Computed values

1. isolated neutral Li–Ir atom pair, lowest-energy electronic solution found, head-on encounter, energy as ECM: scalar-relativistic LDA (remark: not checked against measurements; lacks spin-orbit coupling, which matters here) closest-approach distance at 1 eV 1.462 Å, closest-approach distance at 3 eV 1.358 Å, closest-approach distance at 10 eV 1.159 Å, closest-approach distance at 30 eV 0.956 Å, closest-approach distance at 100 eV 0.731 Å
2. isolated neutral F–Cr atom pair, lowest-energy electronic solution found, head-on encounter, energy as ECM: scalar-relativistic r2SCAN (remark: not checked against measurements) closest-approach distance at 1 eV 1.318 Å, closest-approach distance at 3 eV 1.273 Å, closest-approach distance at 10 eV 1.165 Å, closest-approach distance at 30 eV 0.993 Å, closest-approach distance at 100 eV 0.754 Å, closest-approach distance at 300 eV 0.566 Å
3. isolated neutral Li–Tc atom pair, lowest-energy electronic solution found, head-on encounter, energy as ECM: scalar-relativistic LDA (remark: not checked against measurements) closest-approach distance at 1 eV 1.564 Å, closest-approach distance at 3 eV 1.385 Å, closest-approach distance at 10 eV 1.153 Å, closest-approach distance at 30 eV 0.942 Å, closest-approach distance at 100 eV 0.700 Å, closest-approach distance at 300 eV 0.498 Å
4. an isolated pair of neutral Cl and Pt atoms, lowest electronic state found, head-on collision, by centre-of-mass energy: scalar-relativistic PBE0 (remark: not checked against measurements; lacks spin-orbit coupling, which matters here) closest-approach distance at 1 eV 1.681 Å, closest-approach distance at 3 eV 1.621 Å, closest-approach distance at 10 eV 1.487 Å, closest-approach distance at 30 eV 1.301 Å, closest-approach distance at 100 eV 1.058 Å